Within r²SCAN + spin-orbit coupling, MnNi$_{15}$Sb$_4$ (P4/mmm) is found to have an anisotropy constant K of 0.30 MJ/m³, a magnetic anisotropy energy (MAE) of 0.23 meV per magnetic atom, a μ₀H_a of 2.4 T, a dimensionless magnetic hardness (κ) of 1.91 and a theoretical (BH)_max of 21 kJ/m³.

Ni$_2$Pd$_2$Pt (Immm) was studied in r²SCAN + spin-orbit coupling, where its anisotropy constant K equals 1.89 MJ/m³, its magnetic anisotropy energy (MAE) equals 0.40 meV per magnetic atom, its μ₀H_a equals 9.4 T, its dimensionless magnetic hardness (κ) equals 3.05 and its theoretical (BH)_max equals 51 kJ/m³.

Ti2CrIr2AgAl2 (P-4m2) was studied in r²SCAN + spin-orbit coupling, where its anisotropy constant K equals 0.54 MJ/m³ and its magnetic anisotropy energy (MAE) equals 0.39 meV per magnetic atom.

KGdS$_2$ (R$\bar{3}$m) was studied in r²SCAN + spin-orbit coupling, where its anisotropy constant K equals 0.027 MJ/m³ and its magnetic anisotropy energy (MAE) equals 0.018 meV per magnetic atom.

Within r²SCAN + spin-orbit coupling, Fe$_4$Co$_3$Ir (P4/mmm) is found to have an anisotropy constant K of 0.10 MJ/m³ and a magnetic anisotropy energy (MAE) of 0.0087 meV per magnetic atom.

Within r²SCAN + spin-orbit coupling, MgCo$_4$P$_2$ (P4$_2$/mnm) is found to have an anisotropy constant K of -0.50 MJ/m³ and a magnetic anisotropy energy (MAE) of -0.064 meV per magnetic atom.

Within r²SCAN + spin-orbit coupling, cubic potassium hexachlororhenate is found to have an anisotropy constant K of 0.23 MJ/m³ and a magnetic anisotropy energy (MAE) of 0.33 meV per magnetic atom.

Within r²SCAN + spin-orbit coupling, CaIr2O6 (P-31m) is found to have an anisotropy constant K of 0.070 MJ/m³ and a magnetic anisotropy energy (MAE) of 0.025 meV per magnetic atom.

Within r²SCAN + spin-orbit coupling, Fe$_7$Ge (I4/mmm) is found to have an anisotropy constant K of -0.82 MJ/m³ and a magnetic anisotropy energy (MAE) of -0.071 meV per magnetic atom.

Within r²SCAN + spin-orbit coupling, Ni$_6$GaSn (P4/mmm) is found to have an anisotropy constant K of -0.20 MJ/m³ and a magnetic anisotropy energy (MAE) of -0.024 meV per magnetic atom.

Within r²SCAN + spin-orbit coupling, Cr3O8 (Pnnm) is found to have an anisotropy constant K of 0.10 MJ/m³ and a magnetic anisotropy energy (MAE) of 0.098 meV per magnetic atom.

VSe2 (C2/m) was studied in r²SCAN + spin-orbit coupling, where its anisotropy constant K equals 0.38 MJ/m³, its magnetic anisotropy energy (MAE) equals 0.15 meV per magnetic atom, its μ₀H_a equals 4.6 T, its dimensionless magnetic hardness (κ) equals 3.36 and its theoretical (BH)_max equals 8 kJ/m³.